DFT results

1. amorphous SiO2 with 4.1 OH per nm², Cl atom (in a molecule with no bond to the surface; bonded to 3 F) of intact adsorbed ClF3, coverage 0.69 per nm²: r²SCAN+rVV10 (remark: one small patch, and a learned potential made the glass; the surface is metastable, as it has a lower form) shortest bond length Cl-F 1.62 Å, longest bond length Cl-F 1.80 Å, height above the adsorbate-free surface's top heavy atom -0.6 Å